Calculated properties

trigonal SrNiCoF6 (P-31c) was studied in r²SCAN+U, where its elastic constant (C11) equals 118 GPa, its elastic constant (C12) equals 67.1 GPa, its elastic constant (C13) equals 62.0 GPa, its elastic constant (C33) equals 87.5 GPa, its elastic constant (C44) equals 40.4 GPa and its elastic constant (C15) equals 12.0 GPa. tetragonal YCoRuSi2 (I-4m2) was studied in r²SCAN, where its electrons per atom (filled shells, Y 4d) equals 2.1, its band centre from the Fermi level (filled shells, Y 4d) equals -2.83 eV, its electrons per atom (filled shells, Co 3d) equals 8.0, its band centre from the Fermi level (filled shells, Co 3d) equals -1.74 eV, its electrons per atom (filled shells, Ru 4d) equals 7.6 and its band centre from the Fermi level (filled shells, Ru 4d) equals -2.85 eV. Within r²SCAN, trigonal LaZnAlGe2 (P3m1) is found to have a volume of 22.3 Å³/atom. orthorhombic YGa4 (Imma) was studied in r²SCAN, where its mean Bader basin volume (Y) equals 16.0 Å³ and its mean Bader basin volume (Ga) equals 19.4 Å³. tetragonal K4Mg3F10 (I4/mmm) was studied in r²SCAN, where its energy above hull equals 0.0 meV/atom, its cohesive energy equals 4.52 eV/atom and its density equals 3.04 g/cm³. Within r²SCAN+U, cubic molybdenum trifluoride (Pm-3m) is found to have a field gradient Vzz (Mo) of 0.00 ×10²¹ V/m², a field gradient Vzz (F) of 13.6 ×10²¹ V/m² and a field gradient's asymmetry (F) of 0.00. Within r²SCAN, YVMnGe2 (I-4m2) is found to have a site moments (Y) of -0.11 μB, a site moments (V) of -1.96 μB and a site moments (Mn) of 3.40 μB. Sc4Ru3Ge (R-3m) was studied in r²SCAN, where its states at the Fermi level per eV per atom of its element (Sc 3d) equals 0.43, its states at the Fermi level per eV per atom of its element (Ru 4d) equals 0.30, its states at the Fermi level per eV per atom of its element (Ge 4s) equals 0.029 and its states at the Fermi level per eV per atom of its element (Ge 4p) equals 0.19. Within r²SCAN, orthorhombic Ba2Pd5As4 (Fmmm) is found to have a volume of 21.7 Å³/atom. hexagonal U2PtAl3 (P6_3/mmc) was studied in r²SCAN, where its width of hyperbolic range equals 0.00 eV and its mean interband ε2 from 800 to 2500 nm equals 46. Within GW (G₀W₀@r²SCAN), trigonal LaMnSbO6 (P312) is found to have a calculated least direct gap of 4.43 eV, a calculated band gap with spin-orbit coupling of 4.42 eV, a quasiparticle weight at valence top of 0.72 and a quasiparticle weight at conduction bottom of 0.72. Within r²SCAN, monoclinic Co4BP3 (Pm) (remark: metallic, and in good metals electrons carry most of the heat) is found to have a bulk over shear modulus of 1.54, a longitudinal sound speed of 7.90 km/s, a transverse sound speed of 4.66 km/s, a mean sound speed of 5.16 km/s, a Debye temperature of 703 K and a minimum lattice thermal conductivity of 2.0 W/(m K). Within r²SCAN+rVV10 shifted to the HSE06 gap, triclinic NbS2BrCl (P-1) is found to have a calculated onset above band gap of 0.25 eV, an onset of direct absorption at 10 per μm of 3.65 eV, a direct absorption at 589 nm of 0.00 per μm and an efficiency of an ideal solar cell 0.5 μm thick by direct absorption of 8.7 %. MnIrSi (P-62m) was studied in r²SCAN, where its volume equals 14.0 Å³/atom. trigonal RbNaPuF6 (P-31c) was studied in HSE06, where its calculated band gap equals 3.97 eV. orthorhombic CaCuPu2O8 (Cmmm) was studied in r²SCAN, where its hole mass (along c) equals 2.2 m_e, its hole mass (along b) equals 6.3 m_e and its hole mass (along a) equals 47 m_e.